First-principles data

| Formula | Symmetry | Case | Functional | Result | observed |
|---|---|---|---|---|---|
| RbMg4P2As | P4/mmm | - | r²SCAN+SOC | E_f -0.79 eV/atom | - |
| CaO2 | Pna21 | - | DFT-r2SCAN | lowest zone-center optical phonon frequency (negative if imaginary) 139.1 1/cm; ⟨ε_∞⟩ 3.209; zero-frequency electronic refractive index (directional average) 1.791 | CaO2 (tetragonal, I4/mmm): refractive index = 1.895 (at 589 nm) |
| GeS2 (germanium disulfide) | Fdd2 | +3% shear strain between [001] and [010] | DFT-HSE06 | theoretical energy gap 3.65 eV | unstrained GeS2 (phase not stated): band gap = 3.4 eV |
| Hf3ZrPd2 | P4mm | - | DFT-PBEsol | volume per atom 19.0 Å³/atom | - |